[PET-OMAD-S (machine-learned potential)] PtZrGe2 (Pmn21), neutral antisite Pt on the Ge sublattice (9-fold site), 32-atom cell, chemical potentials of the pure elements: energy of formation = -0.08 eV
[PBEsol] scheelite-type ReAgO4, (001) surface, 11.3 Å thin film: ionization potential (IP) = 7.09 eV
[PBEsol] Nb (Im-3m), W substituting for Nb, 1 in 32 (remark: doubtful): density of states within about 0.4 eV of the Fermi energy = 1.312 states/eV per atom
[PBE+D3] Bi5SbSeTe8 (Cm), sheet, 1-layer slab: EA = 4.31 eV
[PBE] Ge6Si (C2/m), (100) surface, 16.3 Å thick hydrogen-passivated film: theoretical electronic band gap = 0.56 eV
[LDA] ScY2Cs6As3Se3 (P-62m) (remark: doubtful: it includes the strain energy of another functional's geometry): ΔH_mix relative to Cs2YAsSe (P-6m2) and Cs2ScAsSe (P-6m2) = -2.528 meV/atom
[PBE] AlInHgO4 (Cm) (remark: doubtful: the gap is so narrow that the bands may be crossed or inverted): theoretical electronic band gap = 0.13 eV
[PBE+D3] Sb2SeTe2 (R3m), sheet, 2L (remark: doubtful): ionization potential (IP) = 4.40 eV
[r²SCAN] NaLi3C2O6 (C2/m) (remark: doubtful: it includes the strain energy of another functional's geometry): ΔHf = -1.89 eV atom⁻¹
[PBE] Sc2Ni2Sn (P4/mbm), (100) surface, 10.7 Å film: surface formation energy = 1.38 J m-2
[PBE] Cu6AgKO4 (R-3m): theoretical electronic band gap = 0.97 eV
[SevenNet-0 (machine-learned potential)] YLa5O9 (Cm), neutral Li interstitial, 30-atom cell, chemical potentials of the pure elements: energy of formation = 1.11 eV
[PBE+D3(BJ)] ordered InSe0.5S0.5 (R3m), sheet, 2L (remark: doubtful): ionization potential (IP) = 6.05 eV
[r2SCAN+D3(BJ)] α-HgI2 (P42/nmc): theoretical lowest direct band-gap energy E_dir = 1.485 eV; vs observed: band gap 2.13 eV (300 K)
[vdW-DF-cx] TiAl2 (I41/amd), (001) surface, 12.2 Å film: work function Φ = 4.04 eV
[PBE] ZnMg2O3 (P-3m1): lattice parameter a = 3.030 angstrom, length of lattice vector c = 7.396 angstrom